Calculations on cleavage on the (210) plane of MgO [Fm-3m] (cut between atomic planes 0.94 Å apart, with Mg and O outermost on both sides) with r2SCAN meta-GGA yield a traction at a rigid opening displacement of 1.05 Å of 21.6 GPa, a traction at a rigid opening displacement of 1.4 Å of 15.0 GPa, a traction at a rigid opening displacement of 1.9 Å of 8.14 GPa, a traction at a rigid opening displacement of 2.6 Å of 3.25 GPa and a traction at a rigid opening displacement of 3.6 Å of 0.76 GPa. With LAK on r²SCAN geometries, we obtain for a Ga atom (neighbours O at 1.83, 1.84 and 1.90 Å; nearest metal Zn at 2.72 Å; 1.83 Å from the defect) with the most spin in its sphere at an O vacancy (charge +1; the missing O was bonded to 1 Ga and 3 Zn; nearest metals Ga at 1.8 Å, Zn at 2.3 Å, Zn at 2.3 Å, Zn at 2.4 Å and Zn at 3.5 Å) in Ga-Zn-O in the amorphous phase (Ga:Zn at. ratio 1:5) (remark: a learned potential made the glass; this form is never the stable one in HSE06) a local s spin magnetization inside the PAW sphere of 0.090 electrons, a p spin population ρp inside the atom's PAW sphere of 0.099 electrons and a spin-up minus spin-down d occupation in the atom's PAW sphere of 0.006 electrons. With RPBE//rev-vdW-DF2, we obtain for the reaction Ru(CH3C(CH2)C(CH2)CH2)(CO)3* → Ru(CO)3* + CH3C(CH2)C(CH2)CH2* on Ru/Si-terminated CsCl-type RuSi(110) (remark: this method puts whole depositions too far uphill) a reaction energy E_rxn, non-interacting separate adsorbates of -0.38 eV. With PBEsol ΔSCF on r²SCAN+rVV10 geometries, we obtain for a Hf atom (bonded to 4 Br, and to N of the surface) of intact adsorbed HfBr4 on clean (100) surface of TiN (at a coverage of 0.86/nm²) (remark: not checked against measurements; less sure for a transition metal in a compound) a XPS chemical shift of Hf 4f7/2 vs. Hf bonded to 4 Br in HfBr₄(g) (adsorbate-free surface work function added) of -4.91 eV. With B3LYP-D4/C-PCM with 12 explicit outer waters, we obtain for the [Ni(S₂O₃)(H₂O)₅] species in an aqueous medium (octahedral, triplet, ligand bound by 1 S; ligand, in any protonation state: thiosulfate) an average Ni–S bond distance to the ligand of 2.466 Å, an average Ni–Ow bond distance of 2.119 Å, a number of H-bonds donated to outer-shell waters of 8 and a nHB accepted from outer-shell waters of 8. Calculations on the reaction O-H* + Hf(NMe2)4 → O-Hf(NMe2)3* + HNMe2 (Hf(NMe2)4 = tetrakis(dimethylamido)hafnium) at a full inhibitor layer of 1,3-dimethylimidazol-2-ylidene (bound by IMe + H* → C5H9N2*; 0.8 per nm²) on a-HfO₂ with an OH site density of 6.7 sites/nm² (1.19 nm² periodic slab model) with r²SCAN+rVV10 (remark: not checked against measurements; crowded by its periodic images; one patch of a glass that a learned potential made) yield a reaction barrier from the adsorbed state of 0.12 eV. With rev-vdW-DF2//r²SCAN+rVV10, we obtain for H₂S adsorbate on NH₂/NH-terminated β-Si₃N₄(0001) (6.0 NH₂ nm⁻², 6.0 NH nm⁻²) (molecular adsorption, coverage 0.67 nm⁻²) (remark: not checked against measurements) an adsorption energy E_ads (negative = exothermic) of -0.28 eV. With rev-vdW-DF2//r²SCAN+rVV10, we obtain for the reaction Zr(OCH3)2* + F* + CH3OH(g) → Zr(OCH3)3* + HF(g) at a top Zr atom (originally bonded to already come out onto the surface, 6.4 Å from its site, and has 6 F) on fluorinated (-111) facet of m-ZrO₂ carrying 18.0 F per square nanometre (reconstructed surface, 1.33 nm² cell) (remark: not checked against measurements; includes a rearrangement of the surface; the surface has many rebuilt forms, and lower ones may exist; the surface is metastable, as it has a lower form) a reaction energy of the ligand uptake step of 0.21 eV. Calculations on an O atom (bonded to 1 In, 1 Ga and 2 Zn at 1.90 to 2.23 Å) in amorphous InGaZnO4 of low density (4.75 g/cm³) (defect-free, quenched sample 2) with HSE06 on r²SCAN geometries (remark: such values missed their lab check; a learned potential made the glass) yield a C_Q(¹⁷O) of 2.06 MHz. With PBEsol on r²SCAN geometries, we obtain for vacancy-assisted Si migration in NbN [No. 187] (on the Nb sublattice, in a pair with one Nb vacancy) (remark: the same calculation in r2SCAN missed its lab check) an activation energy for diffusion with a frozen-in vacancy concentration of 2.19 eV. With transition-state theory with Eckart tunneling on PBE0-D3(BJ)//ωB97X-D3(BJ), we obtain for the gas-phase reaction C6H5NH2 + SiH(NH2)3 → H2 + Si(NH2)3(NHC6H5) (second reactant: a molecular model of a hydride on nitride; surface modeled: silicon nitride) (remark: not checked against measurements) a log₁₀ of the rate coefficient in cm³ molecule⁻¹ s⁻¹ at 100 °C in the high-pressure limit of -33.4, a log₁₀ of the rate coefficient in cm³ molecule⁻¹ s⁻¹ at 200 °C in the high-pressure limit of -29.9, a log₁₀ of the rate coefficient in cm³ molecule⁻¹ s⁻¹ at 300 °C in the high-pressure limit of -27.5 and a log₁₀ of the rate coefficient in cm³ molecule⁻¹ s⁻¹ at 400 °C in the high-pressure limit of -25.8. Calculations on a Sb atom occupying an Al lattice site in AlN with r2SCAN meta-GGA yield a number of singly occupied orbitals in the +2 charge state of 0.0, a number of singly occupied orbitals in the +1 charge state of 1, a number of singly occupied orbitals in the 0 charge state of 0.0, a number of singly occupied orbitals in the -1 charge state of 1, a number of singly occupied orbitals in the -2 charge state of 0.0 and an on-site magnetic moment of Sb in the +1 charge state, integrated over the PAW sphere of 0.15 μB. With RPBE//r²SCAN+rVV10, we obtain for the etch step (*Si)3Si(OH) + H2O(g) → (*Si)2Si(OH)2 + *SiH (H2O breaking the Si-Si back bond) on Si(111) surface with each topmost Si atom bonded to one H atom (lateral cell size: 1.15 nm²) (remark: not checked against measurements) a reactant adsorption energy (negative if bound) of -0.16 eV and a reaction energy ΔEr (product relative to isolated reactants) of 0.46 eV. Calculations on an O atom (bonded to 3 In; 3.78 Å from the defect) at interstitial H (charge -1; as a hydroxyl; nearest metals Ga at 2.4 Å, In at 2.4 Å, Ga at 2.4 Å, In at 2.7 Å and Ga at 2.7 Å) in In-Ga-O in the amorphous phase (In:Ga at. ratio 2:1) with r2SCAN meta-GGA (remark: not checked against measurements; a learned potential made the glass; the structure isn't a minimum in HSE06; metals trap two of the electrons, and in HSE06 such forms are almost never as stable as charge +1; without the cell's charged background, about 0.2 eV higher per unit of positive charge; with the core hole its sign may differ) yield an initial-state O 1s core-level binding energy shift relative to the O average in the defect-free film of 0.10 eV and an O 1s binding energy shift in the initial-state approximation, relative to the same atom without the defect of -0.02 eV. With transition-state theory on rev-vdW-DF2//r²SCAN+rVV10, we obtain for the reaction [C5H9O2]* + HfCl4 → Cl* + [C5H9O2]HfCl3 at a full inhibitor layer of pivalic acid (bound by tBuCOOH + OH* → C5H9O2* + H2O; 2.8 per nm²), less one molecule per cell, on amorphous SiO2 with 4.1 OH per nm² (1.45 nm² cell, gas at 10 Pa) (remark: not checked against measurements; one patch of a glass that a learned potential made; the slab has a lower form; with estimated vibrations) a log10 k_fwd (k_fwd in s⁻¹, adsorbed reactant) at 250 °C of -1.5. With r2SCAN meta-GGA, we obtain for interstitial O in a non-crystalline In-Ga-Zn mixed oxide (In:Ga:Zn = 1:2:1 by moles of metal) (at a site where it rests at charge 0 as a peroxide ion, with O bonded to In at 2.11 Å, Zn at 2.11 Å, and O bonded to Ga at 1.85 Å, In at 2.32 Å) (remark: a learned potential made the glass; not checked against measurements, and a related check on crystals missed; the RPA puts such levels lower in energy; one site in one model) an E_CBM - E(2−/0) of 1.10 eV. With r2SCAN meta-GGA, we obtain for a free-standing 0.66 nm thick (112) film of NbP [I41md] (6 atomic layers, unlike faces with the top one Nb-terminated, 300 K, current along [1-10]) (remark: not checked against measurements; magnetic here, unlike the bulk, perhaps spuriously; functionals differ widely on its moments) a ballistic conductance per unit width G/W of 1.21 G₀/nm, a ballistic conductance per unit area of 0.143 ×10¹⁵ S/m², a ballistic conductance per unit area relative to bulk of 2.16, a σ/σ_bulk in the constant relaxation time approximation with τ = τ_bulk of 0.730 and a majority-spin fraction of the ballistic conductance of 62 %. With rev-vdW-DF2, we obtain for the band of the symmetric Ir-O stretch of O bonded to three Ir (4 modes per cell) on Ir(111), with a quarter layer of O in fcc hollows (2×2) (slab model with a cell area of 1.0 nm²) a ⟨d⟩ of the stretching bonds of 2.052 Å. Calculations on an O atom (neighbours Zn at 2.04 Å (which has 4 O), In at 2.15 Å (5 O), In at 2.18 Å (5 O), In at 2.26 Å (6 O)) in In-Zn-O in the amorphous phase (In:Zn at. ratio 1:3) (quenched sample no. 4, free of defects) with LAK ΔSCF on r²SCAN geometries (remark: not checked against measurements; a learned potential made the glass) yield a core-electron binding energy shift ΔCEBE of O 1s from the O mean in the defect-free film of 0.62 eV. With r2SCAN meta-GGA, we obtain for the exchange of a host Al atom with a neighboring Al vacancy in AuAl [No. 11] (Al(2e, NN Au at 2.59 Å) → equivalent site, 3.43 Å hop, fractional displacement (0, -1, 0), cell angle β = 92°) (remark: not checked against measurements) a migration barrier of 0.68 eV. With r²SCAN-D4//ωB97X-D3(BJ), we obtain for the dissociation of an isolated InClI₂ molecule into InClI and I⁻ upon capture of a free electron (remark: not checked against measurements) a thermochemical reaction threshold ΔE(0 K) of -0.48 eV. With LAK on r²SCAN geometries, we obtain for a Ga atom (bonded to 4 O; 2.37 Å from the defect) at interstitial H (charge -1; as a hydroxyl; nearest metals Ga at 2.4 Å, Zn at 2.7 Å, Ga at 2.8 Å, Zn at 2.8 Å and Zn at 3.0 Å) in amorphous In-Ga-Zn oxide (In:Ga:Zn = 3:1:1) (remark: such values missed their lab check; a learned potential made the glass; it may ionize in a larger cell; metals trap two of the electrons, and in HSE06 such forms are almost never as stable as charge +1; includes a lasting rearrangement of the glass) a C_Q(⁷¹Ga) of 18.1 MHz. With optB88-vdW//rev-vdW-DF2, we obtain for Ru(tmm)(CO)3 adsorbed on Ru(0001) (tmm: trimethylenemethane) (remark: the same calculation in rev-vdW-DF2 missed its lab check on binding energies; some starts fell apart, so it may be short-lived) a Gibbs free energy change on adsorption (harmonic) at 200 °C and 10 Pa of -1.89 eV, a Gibbs free energy change on adsorption (harmonic) at 300 °C and 10 Pa of -1.59 eV and a Gibbs free energy change on adsorption (harmonic) at 400 °C and 10 Pa of -1.30 eV. Calculations on bcc Mo(211) with one adsorbed Mo atom per cell (surface unit cell of area 146 Å²) with r2SCAN meta-GGA yield an average Mo-Mo bond length between deposited atoms and substrate atoms of 2.77 Å.